B2GP-PLYP-D3(BJ)//ωB97X-D3(BJ) gives the gas-phase dissociative electron attachment e⁻ + LaCl2(OtBu) → LaCl(OtBu) + Cl⁻ (remark: not checked against measurements) an Eth (thermochemical, 0 K) of 1.73 eV.

CCSD(T)//ωB97X-D3(BJ) gives the gas-phase dissociative ionization e⁻ + GaMe2(NMe3) → GaMe(NMe3) + CH3⁺ + 2 e⁻ (remark: not checked against measurements) an Eth (thermochemical, 0 K) of 11.52 eV.

B2GP-PLYP-D3(BJ)//ωB97X-D3(BJ) gives the gas-phase ion-pair formation e⁻ + AlH(NMe2) → AlH⁻ + NMe2⁺ (rearranged) + e⁻ (remark: not checked against measurements) an Eth (thermochemical, 0 K) of 8.17 eV.

PBE0-D3(BJ)//ωB97X-D3(BJ) gives the gas-phase dissociative ionization e⁻ + Sc(NMe2)2(OH) → Sc(NMe2)2⁺ + OH + 2 e⁻ (remark: not checked against measurements) an Eth (thermochemical, 0 K) of 10.66 eV.

r²SCAN-D4//ωB97X-D3(BJ) gives the gas-phase dissociative electron attachment e⁻ + NbO(OH)(OiPr)2 → NbO(OiPr)2⁻ + OH (remark: not checked against measurements) an Eth (thermochemical, 0 K) of 4.36 eV.

CCSD(T)//ωB97X-D3(BJ) gives the gas-phase dissociative electron attachment e⁻ + TeMe(NiPr2) → Te(NiPr2)⁻ + CH3 (remark: not checked against measurements) an Eth (thermochemical, 0 K) of 0.47 eV.

B2GP-PLYP-D3(BJ)//ωB97X-D3(BJ) predicts that the gas-phase dissociative electron attachment e⁻ + Y(NEtMe)2(OH) → Y(NEtMe)2⁻ + OH (remark: not checked against measurements) has an Eth (thermochemical, 0 K) of 4.74 eV.

PBE0-D3(BJ)//ωB97X-D3(BJ) predicts that the gas-phase dissociative electron attachment e⁻ + Zr(NHMe)(NMe2)3 → Zr(NHMe)(NMe2)2⁻ (rearranged) + NMe2 (remark: not checked against measurements) has an Eth (thermochemical, 0 K) of 3.55 eV.